Formula  Symmetry  Case  Functional  Remark  Result  lab value
Pb2ZrTiO6  P4/mmm  -  DFT-PBE  doubtful  mean electron effective mass 0.77 electron masses  -
Ti3MoSi4  Pm  -  PET-MAD-S 1.6 (machine-learned potential)  -  lowest optical phonon at the zone centre (negative if imaginary) 165.2 cm⁻¹  -
Fe3Ni4Pt  I4/mmm  -  DFT-PBEsol  -  density of states within about 0.2 eV of the Fermi level 0.739 states/eV per atom; spin polarisation near the Fermi level -50.05 %; largest spin moment on one atom 2.853 μB  -
ordered GaP0.5As0.5  Cm  (001) in-plane biaxial strain of +4.5%  HSE06@PBE  -  theoretical smallest direct gap 0.742 eV  GaP0.5As0.5 (alloy, F-43m): smallest direct gap = 2.04 eV (polycrystal, 1e+17 carriers per cm³, 300 K, electroreflectance)